DFT results

Sr2Mg2As2S in R-3m | r2SCAN+rVV10 | B0 54 GPa
cubic Fe2VSi in #225 | DFT-r2SCAN | B0 209 GPa
monoclinic Ca7Mn16BeAs16 in #6 | DFT-r2SCAN | B0 57 GPa
ZnZr4N3 in P63/mmc | DFT-r2SCAN | B0 180 GPa